| compound | symmetry | case | method | remark | result |
|---|---|---|---|---|---|
| RhSi | Pnma | Na on Si's site | optB86b-vdW on r²SCAN geometries | not checked against measurements | solution energy of Na relative to bulk Na and bulk Si 3.22 eV |
| Ta5N6 | No. 193 | Nb(i) center | r²SCAN | not checked against measurements; the ideal crystal is unstable in this method | E_sol(Nb) vs. bulk Nb 1.43 eV |
| Ti2CN | No. 141 | Be(C) center, chemically ordered alloy | r²SCAN | not checked against measurements | defect formation energy of dissolved Be, carbon chemical potential from diamond, Be from its bulk 3.44 eV |
| Ir atom inserted into amorphous Na2Si2O5 | - | q = +3 e, Fermi level in mid-gap, arithmetic mean over the global-minimum sites of the cells | r²SCAN | not checked against measurements; a learned potential made the glass | incorporation energy with respect to bulk Ir 5.06 eV; insertion energy relative to an isolated Ir atom -2.05 eV |